Calculated properties

With PBE0-D3(BJ), we obtain for gaseous Rh(acac)(cod) (acac: acetylacetonate, cod: 1,5-cyclooctadiene) a μ of 0.66 D, a highest occupied molecular orbital energy of -5.79 eV, a calculated ε_LUMO − ε_HOMO of 4.77 eV, a zero-point energy, E_ZPE of 779.6 kJ/mol and an entropy S°(T) at T = 298 K of 527 J/(mol K).
Calculations on a Mg-for-Ga substitution in monoclinic Ga₂O₃ (octahedral Ga site, -1 charge state, free-carrier scattering neglected, defect concentration 1×10²⁰ cm⁻³, directionally averaged) with PBEsol (partly with r2SCAN force constants) + T-matrix and Boltzmann transport (remark: the same calculation in r2SCAN missed its lab check on dopants that give free carriers; the defect's scattering is probably a little low) yield a lattice thermal conductivity at 300 K with a boundary scattering length of 20 nm of 5.55 W m-1 K-1, a lattice thermal conductivity at 300 K with a boundary scattering length of 100 nm of 9.01 W m-1 K-1 and a lattice thermal conductivity at 300 K with a boundary scattering length of 1000 nm of 13.6 W m-1 K-1.
With PBE0-D3(BJ)/SMD//B3LYP-D4, we obtain for the aqueous cleavage of the Si-O bond of SiH2(OH)-OSiH3 (a cluster model of hydrogen silsesquioxane) by water (helped by H3PO4) (3 further explicit waters, etchant at 1 mol/L, associative path) (remark: this method missed its lab check) a Gibbs energy change ΔG for forming the prereaction complex from the separated reactants at 25 °C of 24.1 kJ/mol, a Gibbs free energy of the first transition state (Si-O bond formation) relative to the separated reactants at 25 °C of 50.0 kJ/mol, a free energy ΔG of the reaction intermediate referenced to infinitely separated reactants (adduct, 25 °C) of 49.5 kJ/mol, a ΔG‡ of TS2 (Si–O scission with 4 H transfers, 25 °C) measured from the separated reactants of 64.7 kJ/mol and a ΔG of the product complex vs. separated reactants (25 °C) of 33.5 kJ/mol.
With transition-state theory on rev-vdW-DF2//r2SCAN+rVV10, we obtain for the reaction [CH2O]* + HfI4 → I* + [CH2O]HfI3* at a full inhibitor layer of trimethoxy(propyl)silane (bound by Si(nPr)(OMe)3 → SiC5H13O2* + CH2O* + ½ H2; 2.0 per nm²) on bare W(110) surface (lateral cell area 1.48 nm², under 10 Pa of gas) (remark: not checked against measurements; from a constrained structure, not a true saddle; the product can fall back, so it assumes a further step that takes 1 s; the true top may be higher; with estimated vibrations) a log10 of the net rate per site in s⁻¹ at 150 °C, ignoring competing reactions of -6.2, a log10 of the net rate per site in s⁻¹ at 250 °C, ignoring competing reactions of -5.5 and a log10 of the net rate per site in s⁻¹ at 350 °C, ignoring competing reactions of -6.4.
Calculations on a N3≡Si• dangling bond near the Si₃N₄/GaN polar-face interfaces (interface 2 between GaN (N face, (0001̄)) and amorphous Si₃N₄, 5.1 Å into the Si₃N₄) with r2SCAN (remark: one site in one model; the same calculation in HSE06 missed its lab check) yield an effective correlation energy U_eff at charge state 0 of 1.43 eV.
Calculations on LuSi [Cmcm] (structure optimized with r2SCAN, axes chosen so that b > a > c) with PBEsol + Boltzmann transport with a constant mean free path (remark: not checked against measurements) yield a transverse ordinary magnetoresistance Δρ/ρ_0 (three-axis mean, B × mean free path = 100 T·nm) of 0.61 %, a transverse ordinary magnetoresistance Δρ/ρ_0 (three-axis mean, B × mean free path = 1000 T·nm) of 30 %, an orbital magnetoresistance with field parallel to current (average of three axes, B times mean free path = 100 T nm) of 0.32 % and an orbital magnetoresistance with field parallel to current (average of three axes, B times mean free path = 1000 T nm) of 15 %.
Calculations on an indium–phosphorus divacancy in zincblende InP [F4̄3m] (charge +1, spin 1/2, about Cs symmetry, nucleus: P with 3 In at 2.51 to 2.53 Å, 3.98 Å from the atom with the most spin, mean of 2 alike) with r2SCAN on HSE06 geometries yield a net unpaired spin inside the atomic Voronoi polyhedron of 0.032 electrons.
Calculations on a surface Ru atom (bonded to H and 9 Ru, and to S of the adsorbate; 0.1 Å above the adsorbate-free surface's top heavy atom; one of 2 alike) beside reacted H2S (split into S (on Ru) and 2 × H (on Ru)) on pristine Ru(0001) (θ = 0.99 nm⁻²) with RPBE ΔSCF on r2SCAN+rVV10 geometries (remark: other products may be lower) yield a Ru 3d5/2 core-electron binding energy (CEBE) from E_F on a scale anchored to one measured line of 279.80 eV and a binding energy offset of the ruthenium 3d5/2 photoemission peak from the substrate's own peak of -0.19 eV.